DFT results

At the DD-PBE0 on HSE06 geometries level, a defect pair of a Ge substitutional on Si and H at an interstitial site in β-silicon nitride (charge 0, spin 1/2, about Cs symmetry, nucleus: N with 3 Si at 1.75 to 1.77 Å, 2.47 Å from the atom with the most spin) (remark: this charge is never the stable one) shows an isotropic hyperfine parameter A_iso of ¹⁴N of 7.97 MHz, a ¹⁴N dipolar HFCC A_dip (A∥ = A_iso + 2A_dip) of 4.34 MHz, a CQ(¹⁴N) of -1.68 MHz and a spin-up minus spin-down electron count in the atom's Voronoi cell of 0.080 electrons.

At the hybrid DFT (HSE06) level, a Pt substitutional on Ga in hexagonal gallium nitride (charge 0, spin 3/2, about C3v symmetry, nucleus: N with 3 Ga at 1.93 to 1.94 Å and 1 Pt at 2.10 Å, 2.1 Å from the atom with the most spin, mean of 4 alike) shows an isotropic hyperfine parameter A_iso of ¹⁴N of 10.4 MHz, a ¹⁴N dipolar HFCC A_dip (A∥ = A_iso + 2A_dip) of 3.23 MHz, a CQ(¹⁴N) of 1.20 MHz, a quadrupole asymmetry parameter of 0.05, a spin-up minus spin-down electron count in the atom's Voronoi cell of 0.291 electrons and a s-orbital spin population in the atom's PAW sphere of 0.014 electrons.